{"formula": "wurtzite AlN", "sg": "P63mc", "case": "Y on Al's site next to a vacancy of Al, charge -2, spin 1/2, about Cs symmetry, nucleus: Y with 4 N at 2.17 to 2.26 Å, part of the defect, 4.51 Å from the atom with the most spin", "xc": "DD-PBE0 on HSE06 geometries", "remark": "the isotropic part lacks core polarization", "A_iso(⁸⁹Y) [MHz]": 0.40, "anisotropic ⁸⁹Y hyperfine parameter b (A∥ = a + 2b) [MHz]": -0.40}
{"formula": "diffusion of the pair of substitutional Sb and a vacancy on Si sites in bulk tetragonal WSi2", "xc": "r²SCAN", "remark": "this method missed its lab check", "migration energy (Em) [eV]": 1.06}
{"formula": "a bilayer of GaSe-type Ga2SSe (S-Ga-Ga-Se from the bottom) on PtSe2 with its upper layer shifted 5/12 of the cell's long diagonal from AbC CaaC stacking", "case": "sites lettered from the bottom, anions in capitals, strained to a common lattice, AbC AbbA is at 1/3", "xc": "r2SCAN+rVV10", "remark": "not checked against measurements", "energy relative to AbC AbbA stacking [meV per unit cell]": 9.71, "perpendicular distance between facing atomic planes of neighbouring layers [angstrom]": 3.200, "Δφ (electrostatic potential in vacuum, above minus below) [mV]": 336.7}
{"formula": "Cl occupying the oxygen site in amorphous 2:2:1 In-Ga-Zn oxide", "case": "mean over sites", "xc": "HSE06 + transition-state theory with r2SCAN prefactors", "remark": "a learned potential made the glass; not checked against measurements; a lower hop is often missed; one hop doesn't show how mobile it is", "log10 ν for the lowest-barrier Cl move to another site, ν in s⁻¹, q = +1, at 100 °C": -2.5, "log10 ν for the lowest-barrier Cl move to another site, ν in s⁻¹, q = +1, at 250 °C": 2.1, "log10 ν for the lowest-barrier Cl move to another site, ν in s⁻¹, q = +1, at 400 °C": 4.6}
{"formula": "H₃O⁺-assisted hydrolysis of TaO(OH)₂–OTaO(OH)₂ (a cluster mimicking Ta₂O₅) at the Ta–O bond in water", "case": "2 further explicit waters, etchant at 1 mol/L, hydrolysis", "xc": "ωB97M-V/SMD//B3LYP-D4", "remark": "this method missed its lab check; no saddle was found, so a constrained structure stands in for it; includes the metal's uptake of water; the metal may hold too few waters; forms with a further bridge, which can be much lower, were left out", "ΔG‡ (Ta–O cleavage, 25 °C, vs. separated reactants) [kJ/mol]": -31.6}
{"formula": "amorphous 1:3:2 indium-gallium-zinc oxide", "case": "O atom (bonded to 2 In and 2 Ga; 2.97 Å from the defect) (the higher in shift of 2 such) at interstitial H (charge -1; as a hydroxyl; nearest metals Zn at 2.7 Å, Ga at 2.7 Å, Ga at 2.9 Å, In at 2.9 Å and Ga at 3.2 Å)", "xc": "r²SCAN", "remark": "not checked against measurements; a learned potential made the glass; metals trap two of the electrons, and in HSE06 such forms are almost never as stable as charge +1; without the cell's charged background, about 0.2 eV higher per unit of positive charge; with the core hole its sign may differ", "initial-state ΔBE(O 1s) vs. the O mean in the defect-free film [eV]": 0.61, "initial-state chemical shift of the O 1s XPS binding energy from the same atom's defect-free value [eV]": 0.21}
{"formula": "pristine GaAs(110) after adsorption of 0.7 HCl/nm²", "case": "reaction HCl(g) → HCl(surface, split or whole), 1.35 nm² cell", "xc": "HSE06//r2SCAN+rVV10", "remark": "r2SCAN+rVV10 missed its lab check on metals", "mean energy of reaction for building up this coverage from zero [eV]": -1.05}
{"formula": "c-Si", "case": "pair made of vanadium at an interstitial site and Au on a lattice site, net spin 1 μB at charge +1 and 2 μB at charge 0", "xc": "HISS", "remark": "may be a broken-symmetry spin state; such values missed their lab check", "vertical transition energy for radiative electron capture, initial charge state +1 [eV]": 0.88, "vertical photoionization energy for electron emission from charge state 0 [eV]": 1.13, "photon energy of vertical emission on hole capture at charge 0, if radiative [eV]": 0.29, "vertical valence-band-to-defect transition energy, initial charge +1 [eV]": 0.54}
{"formula": "monoclinic HfO₂ (P21/c) alloyed with Sc and V at 3.12% and 3.12% of the metal sites, respectively", "case": "stress-free, one quasi-random Hf30ScVO64 cell", "xc": "LDA", "remark": "not checked against measurements", "orientationally averaged ε∞": 5.18}
{"formula": "amorphous In-Ga-O with In:Ga = 1:5", "case": "Ga atom (bonded to 4 O; 3.89 Å from the defect) at an O vacancy holding two H (charge +2; as one H on metal and a hydroxyl; the missing O was bonded to 3 Ga; nearest metals Ga at 1.9 Å, Ga at 2.2 Å, Ga at 2.3 Å, In at 3.5 Å and Ga at 3.7 Å)", "xc": "r²SCAN", "remark": "such values missed their lab check; a learned potential made the glass; the sign means little, as η is near 1", "⁷¹Ga quadrupolar coupling constant C_Q [MHz]": 15.3, "asymmetry ηQ of the quadrupole coupling tensor": 0.93}
{"formula": "hydroxylated anatase TiO2(001), with 4.7 terminal OH per nm²", "case": "surface O atom (bonded to O and 3 Ti; 1.8 Å below the adsorbate-free surface's top heavy atom) beside reacted F2 (split into 2 × F (on Ti)), coverage 0.78 per nm²", "xc": "r2SCAN on r2SCAN+rVV10 geometries", "remark": "the real surface's full reconstruction is left out; other products may be lower", "O Bader charge (ground state) [e]": -0.62}
{"formula": "MgAl₂O₄ spinel", "sg": "#227", "case": "point defect Sr_Mg", "xc": "r2SCAN with HSE06 band edges + a polaron self-interaction correction", "remark": "such peaks were too low in GaN", "emission peak energy for radiative electron capture in charge state +1 [eV]": 4.62}
{"formula": "(101) surface of α-cristobalite SiO₂ with 4.9 Q³ silanols/nm²", "case": "band of the O-H stretch of OH bonded to Hf (the 3rd highest in wavenumber of 3 such; one mode per cell) at the reacting site before the step Hf-O-H* + ZnEt2 → Hf-O-ZnEt* + C2H6 (earlier: HfCl4 binds at O-H and loses Cl as HCl, then H2O replaces the grafted group's Cl with OH, releasing HCl (three times)), 1.6 nm² cell", "xc": "PBEsol", "⟨d⟩ of the stretching bonds [angstrom]": 0.973}
{"formula": "amorphous In-Ga-Zn oxide (In:Ga:Zn = 2:3:1)", "case": "Zn atom (bonded to 4 O; 3.38 Å from the defect) at an O vacancy holding one H (charge -1; as H on metal; the missing O was bonded to 2 In and 2 Ga; nearest metals In at 1.6 Å, In at 2.1 Å, Ga at 2.2 Å, Ga at 2.3 Å and Zn at 3.4 Å)", "xc": "r²SCAN", "remark": "such values missed their lab check; a learned potential made the glass; metals trap two of the electrons, and in HSE06 such forms are almost never as stable as charge +1", "⁶⁷Zn quadrupolar coupling constant C_Q [MHz]": 24.9, "asymmetry ηQ of the quadrupole coupling tensor": 0.70}
{"formula": "amorphous 5:1:6 indium-gallium-zinc oxide", "case": "In atom (bonded to 6 O; 2.69 Å from the defect) at interstitial H (charge -1; as a hydroxyl; nearest metals Zn at 2.6 Å, In at 2.7 Å, Ga at 2.8 Å, In at 2.9 Å and In at 2.9 Å)", "xc": "LAK on r2SCAN geometries", "remark": "such values missed their lab check, which had only other elements; a learned potential made the glass; it may ionize in a larger cell; metals trap two of the electrons, and in HSE06 such forms are almost never as stable as charge +1", "nuclear quadrupole interaction constant C_Q(¹¹⁵In) [MHz]": -114}
{"formula": "gaseous W((CH3)3CNH)Cl5", "xc": "ωB97X-D3(BJ)", "μ_tot [D]": 5.65}
{"formula": "amorphous In-Ga-O with In:Ga = 1:1", "case": "O atom (bonded to 1 In and 2 Ga; 3.41 Å from the defect) at interstitial H (charge -1; as H on metal; nearest metals Ga at 1.5 Å, Ga at 2.6 Å, Ga at 2.9 Å, In at 2.9 Å and Ga at 3.0 Å)", "xc": "r²SCAN", "remark": "such values missed their lab check; a learned potential made the glass; usually not the lowest form at this charge; includes a lasting rearrangement of the glass", "¹⁷O QCC (C_Q) [MHz]": 4.68, "asymmetry ηQ of the quadrupole coupling tensor": 0.49}
{"formula": "Bi3SbTe6", "sg": "R-3m", "case": "F on Te's site, an ordered alloy, on the 3a site with 6 Bi neighbours at a mean 3.26 Å, in the growth that favours it most, with chemical potentials relative to the elements of -3.45 eV for F and -0.22 eV for Te", "xc": "r2SCAN+rVV10 with HSE06 band edges", "remark": "the defect may not keep this charge in a larger cell; not checked against measurements", "ΔEf(q = +2) with the Fermi energy at the VBM [eV]": 1.62}
{"formula": "β-phase Si₃N₄(0001) at coverages of 6.0 NH₂ nm⁻² and 6.0 NH nm⁻²", "case": "reaction N-H* + SiH3Cl → N-SiH3* + HCl (first ligand exchange), 1.50 nm² cell", "xc": "HSE06-D3(BJ)//r2SCAN+rVV10 with a CCSD(T) cluster correction", "remark": "not checked against measurements", "E(pre-reaction complex) − E(surface) − E(gas-phase reactant) [eV]": -0.54, "ΔE_rxn (separated reactants → separated products) [eV]": 0.07, "ΔE_rxn from separated reactants to products still adsorbed on the surface [eV]": -0.07, "desorption energy of the gaseous byproduct [eV]": 0.14}
{"formula": "the reaction Mo(cyclo[CCHCHCHCH])(CO)2(NO)* → Mo(CO)2(NO)* + cyclo[CCHCHCHCH]* on Mo(321)", "xc": "harmonic transition-state theory on optB88-vdW//rev-vdW-DF2", "remark": "the same calculation in rev-vdW-DF2 missed its lab check on barriers; an adsorbate's ring lies on the surface, and has nearly left its metal", "log10(kf/s⁻¹) at 200 °C": 0.1, "log10(kf/s⁻¹) at 300 °C": 2.4, "log10(kf/s⁻¹) at 400 °C": 4.0}
{"formula": "the reaction Co(iPr-amd)2* → Co(CH3CH(CH3)NC(CH2)NCH(CH3)CH3)(iPr-amd)* + H* on Si-terminated CoSi2(111) precovered with 6.1 Co per nm²", "case": "1.49 nm² cell, iPr-amd: N,N'-diisopropylacetamidinate", "xc": "optB88-vdW//rev-vdW-DF2", "remark": "the same calculation in rev-vdW-DF2 missed its lab check on clean surfaces' barriers; the program warned about an electronic state", "intrinsic activation energy of the surface step, from the adsorbed reactant [eV]": 0.97, "ETS − E(gas-phase reactant) [eV]": -3.09}
{"formula": "amorphous InGaZnO₄ surface model (OH coverage = 6.9 nm⁻²)", "case": "band of the Ga-O stretch of O bonded to Ga and Si (mixed with the antisymmetric Si-O stretch of O bonded to Ga and Si; the higher in wavenumber of 2 such; one mode per cell) at the reacting site after the step O-H* + O-SiMe2(NMe2)* → (O)2SiMe2* + HNMe2 (earlier: SiMe2(NMe2)2 binds at O-H and loses NMe2 as HNMe2), 1.2 nm² cell", "xc": "r2SCAN+rVV10", "remark": "such values missed their lab check in r2SCAN+rVV10; one small patch, and a learned potential made the glass; the product may have lower forms", "harm. freq. [1/cm]": 572, "harmonic frequency with H replaced by D [1/cm]": 529}
{"formula": "polar orthorhombic (Pca21) Hf₀.₅Zr₀.₅O₂ with Be on 3.12% of the cation sites and compensating vacancies on 1.56% of the O sites", "case": "(001) film at 0% biaxial strain, one quasi-random Zr16Hf15BeO63 cell, uniform polarization reversal with the polar and spacer layers swapping roles", "xc": "LDA", "remark": "the same calculation in r2SCAN+rVV10 missed its lab check; real films switch at far lower fields", "homogeneous-switching coercive field from the path's steepest slope, forward [MV/cm]": 10.4, "backward intrinsic coercive field (maximum-slope estimate from the switching path) [MV/cm]": 9.9}
{"formula": "Nb on Mo's site beside O on Te's site in free-standing monolayer 2H-MoTe2", "xc": "r2SCAN+rVV10", "remark": "not checked against measurements", "binding energy for neutral pair from neutral constituents (> 0 is attractive) [eV]": 0.39}
{"formula": "amorphous Ga-Zn-O with Ga:Zn = 1:2", "case": "O atom (bonded to 1 Ga and 2 Zn; 3.03 Å from the defect) at interstitial H (charge -1; as H on metal; nearest metals Ga at 1.6 Å, Ga at 2.4 Å, Zn at 3.0 Å, Zn at 3.2 Å and Zn at 3.3 Å)", "xc": "r²SCAN", "remark": "such values missed their lab check; a learned potential made the glass; usually not the lowest form at this charge; includes a lasting rearrangement of the glass", "¹⁷O QCC (C_Q) [MHz]": 4.55, "asymmetry ηQ of the quadrupole coupling tensor": 0.81}
{"formula": "α-Al2O3", "sg": "R-3c", "case": "interstitial W, net spin 1 μB at charge +5 and 0 μB at charge +4", "xc": "DD-r2SCAN", "remark": "one charge is never the lowest (negative U); the same atoms are lower as another defect; it has rearranged away from the named sites; an unsure charge correction", "ΔQ (+5/+4) [amu^½ Å]": 4.81, "maximum atomic displacement between charge states +5 and +4 [angstrom]": 0.85}
{"formula": "fcc Pt", "case": "V_Pt-mediated Zn_Pt diffusion, path: the lowest for long-range travel", "xc": "PBEsol", "barrier height for migration [eV]": 1.41}
{"formula": "gaseous ZnCl(OtBu)", "case": "name: (tert-butoxo)chlorozinc", "xc": "G0W0@ωB97X-D3(BJ)//ωB97X-D3(BJ)", "remark": "not checked against measurements", "EB of occupied level 2 (numbered from the HOMO, degenerate levels grouped) [eV]": 10.5, "EB of occupied level 3 (numbered from the HOMO, degenerate levels grouped) [eV]": 11.7, "EB of occupied level 4 (numbered from the HOMO, degenerate levels grouped) [eV]": 12.6, "EB of occupied level 5 (numbered from the HOMO, degenerate levels grouped) [eV]": 12.6, "EB of occupied level 6 (numbered from the HOMO, degenerate levels grouped) [eV]": 13.0, "EB of occupied level 7 (numbered from the HOMO, degenerate levels grouped) [eV]": 13.3}
{"formula": "an interstitial O2 molecule in amorphous Ga-Zn oxide (Ga:Zn = 1:1)", "case": "Fermi level at the conduction band minimum, against O2 gas", "xc": "HSE06", "remark": "a learned potential made the glass; not checked against measurements, and a related check on crystals missed; without dispersion", "standard deviation of the defect formation energy over void-adjacent sites (q = 0) [eV]": 0.27, "standard deviation of the defect formation energy over void-adjacent sites (q = -1) [eV]": 0.43, "standard deviation of the defect formation energy over void-adjacent sites (q = -2) [eV]": 0.31}
{"formula": "amorphous In₂O₃", "case": "O atom (bonded to 4 In; 3.11 Å from the defect) at two interstitial H from a split H2 (charge 0; as one H on metal and a hydroxyl; the metals nearest to either H are In at 1.7 Å, In at 2.7 Å, In at 2.8 Å, In at 2.9 Å and In at 3.2 Å)", "xc": "LAK on r2SCAN geometries", "remark": "such values missed their lab check; a learned potential made the glass; includes a lasting rearrangement of the glass", "¹⁷O QCC (C_Q) [MHz]": 2.55}
{"formula": "unpassivated CoO(100) surface", "case": "reaction Co* + 2 HCl(g) + 2 CO(g) → Co vacancy holding 2 H + CoCl2(CO)2(g) at a top Co atom (originally bonded to 5 O), 1.42 nm² cell", "xc": "r2SCAN+rVV10", "remark": "not checked against measurements; a structure isn't fully relaxed; another spin state is close in energy", "energy of the overall reaction per atom removed [eV]": -1.87}
{"formula": "sinoite (Si₂N₂O)", "case": "point defect Mn_Si, charge -1, spin 2, about C1 symmetry", "xc": "r2SCAN on HSE06 geometries", "net spin magnetization summed over all Mn sites [electrons]": 3.61, "net spin magnetization summed over all N sites [electrons]": 0.19, "net spin magnetization summed over all O sites [electrons]": 0.11, "net spin magnetization summed over all Si sites [electrons]": 0.09}